{"compound": "LaRhGe3", "space_group": "I4mm", "method": "LDA+SOC", "electronic density of states near the Fermi level (within about 0.2 eV) [states/eV per atom]": 0.336}
{"compound": "Mg5ZnO6", "space_group": "C2/m", "system": "N substituting for O (next to 5 Mg and 1 Zn), 8.33% N", "method": "PBE+D3", "cell spin magnetic moment [μ_B]": 1, "highest spin magnetic moment among all atomic sites [μ_B]": 0.548}
{"compound": "WGeSi", "space_group": "I4mm", "method": "vdW-DF", "calculated band-gap energy [eV]": 0.0}
{"compound": "Mg₄Ir₁₀CoNiB₄", "space_group": "P4/m", "method": "DFT (PBEsol)", "net spin moment [μB per atom]": 0.1}
{"compound": "WP", "space_group": "P6̄m2", "method": "DFT-LDA", "electronic density of states near the Fermi level (within about 0.2 eV) [states/eV per atom]": 0.379, "average electron speed at the Fermi level [10⁵ m/s]": 6.867}
{"compound": "Ca2Ti2O5S", "space_group": "Amm2", "method": "DFT (PBE)", "remark": "doubtful", "hole conductivity effective mass (directional harmonic mean) [m_e]": 0.968}
{"compound": "Ga4TeSSe2", "space_group": "P3m1", "method": "PBEsol+D3", "V/N [Å^3/atom]": 25}
{"compound": "SnSi₂C₃", "space_group": "Imm2", "system": "sheet, layer number N = 1", "method": "rev-vdW-DF2", "calculated band-gap energy [eV]": 0.0}
{"compound": "Li₃Mg₃Ag₂", "space_group": "Amm2", "method": "DFT (PBEsol)", "electronic density of states near the Fermi level (within about 0.4 eV) [states/eV per atom]": 0.348}
{"compound": "(010)-oriented WTiO₄ surface", "space_group": "Cmmm", "system": "6.9 Å thick", "method": "r2SCAN meta-GGA", "electronic density of states near the Fermi level (within about 0.2 eV) [states/eV per atom]": 0.722}
{"compound": "(0001)-oriented α-Ga₂O₃ surface", "space_group": "R3̄c", "system": "13.4 Å thick", "method": "PBE+D4", "E_vac − E_VBM [eV]": 6.9}
{"compound": "(112̄0)-oriented Sn₂SbBr surface", "space_group": "P6̄m2", "system": "8.5 Å thick", "method": "HSE06 hybrid DFT", "calculated band-gap energy [eV]": 0.0}
{"compound": "SbFeO₃", "space_group": "R3m", "system": "neutral vacancy on the oxygen sublattice, periodic cell with 30 atoms", "method": "DFT (PBEsol)", "remark": "doubtful", "cell spin magnetic moment [μ_B]": 0.481, "highest spin magnetic moment among all atomic sites [μ_B]": 3.608}
{"compound": "In₂Ga₄ScAlO₁₂", "space_group": "P1", "method": "SevenNet-0 (machine-learned potential)", "ΔEf [eV atom⁻¹]": -2.2}
{"compound": "ZrTe2", "space_group": "P-3m1", "system": "sheet, 1 layer", "method": "DFT-LDA", "E_vac − EF [eV]": 5.1}
{"compound": "(112̄0)-oriented Ba₂Li₂CS surface", "space_group": "P6̄m2", "system": "8.3 Å thick", "method": "DFT-LDA", "remark": "doubtful: it includes the strain energy of another functional's geometry", "E_surf [J m⁻²]": 0.6}
{"compound": "(112̄0)-oriented GaAlN₂ surface", "space_group": "P3m1", "system": "6.3 Å thick", "method": "DFT (PBE)", "E_surf [J m⁻²]": 1.9}
{"compound": "Zr₄TiC₅", "space_group": "C2/m", "system": "neutral vacancy on the zirconium sublattice (site 1 of 2), 30-atom supercell, elemental reference states", "method": "DFT (PBE)", "remark": "doubtful: it includes the strain energy of another functional's geometry", "defect formation energy [eV]": 8.9}
{"compound": "InGaP₂", "space_group": "P3m1", "system": "silicon-on-indium substitution (site 1 of 2), 1 out of 8", "method": "DFT (PBEsol)", "remark": "doubtful", "substitutional energy [eV]": 0.6}
{"compound": "(112̄0)-oriented AlBN₂ surface", "space_group": "P3m1", "system": "10.0 Å thick", "method": "HSEsol", "E_vac − E_VBM [eV]": 5.9}
{"compound": "(100)-oriented WGeSn surface", "space_group": "C2/m", "system": "17.3 Å thick", "method": "DFT (PBEsol)", "E_vac − EF [eV]": 4.4}
{"compound": "Ge₄H", "system": "sheet", "method": "HSE06 hybrid DFT", "E_vac − E_VBM [eV]": 4.7}
{"compound": "cadmoselite (CdSe)", "system": "(101̄0) facet, 3.8 Å thick", "method": "HSE06@PBE", "electron affinity χ [eV]": 3.7, "measured": "CdSe (wurtzite, P63mc): electron affinity = 4.95 eV (300 K)"}
{"compound": "1T-HfS₂", "system": "sheet, layer count 5", "method": "PBE+D3(BJ)", "electron affinity χ [eV]": 5.3}
{"compound": "tetragonal gamma-LiAlO₂", "system": "gallium-on-aluminum substitution, 1 out of 8", "method": "DFT-LDA", "remark": "doubtful: it includes the strain energy of another functional's geometry", "substitutional energy [eV]": 3.2}
{"compound": "(010)-oriented Be₃Zn₃S₄Se₂ surface", "space_group": "Cm", "system": "11.2 Å thick", "method": "DFT (PBE)", "calculated band-gap energy [eV]": 2.9}
{"compound": "ScSbSeTe₂", "space_group": "R3m", "method": "PET-OMAD-S+D3(BJ) (machine-learned potential)", "C44 [GPa]": 42.63, "VRH Poisson's ratio": 0.240}
{"compound": "Lu₂O₃", "space_group": "R3̄c", "method": "MACE-MPA-0+D3(BJ) (machine-learned potential)", "ΔEf [eV atom⁻¹]": -3.9, "measured": "Lu2O3 (Ia-3): formation enthalpy = -1878.2 kJ/mol (298.15 K)"}
{"compound": "Cs₂PdPt₂Se₄", "space_group": "Fmmm", "method": "r2SCAN meta-GGA", "crystallographic density Dx [g/cm³]": 6.659, "⟨dNN⟩ [Å]": 2.752, "length of lattice vector a [Å]": 6.733, "lattice constant b [Å]": 11.17, "unit-cell edge length c [Å]": 14.30, "mean Pd–neighbor distance (4 nearest neighbors) [Å]": 2.483}
{"compound": "(112̄0)-oriented TaNbC surface", "space_group": "P3m1", "system": "4.7 Å thick", "method": "DFT (PBE)", "electronic density of states near the Fermi level (within about 0.2 eV) [states/eV per atom]": 0.778}
{"compound": "Sr₂RuSnO₆", "space_group": "I4/m", "method": "DFT-LDA", "remark": "not the ground state", "net spin moment [μB per atom]": 0.2}
{"compound": "HfZr₂N₃", "space_group": "P3̄m1", "method": "SevenNet-0 (machine-learned potential)", "C44 [GPa]": 121.3, "VRH Poisson's ratio": 0.337}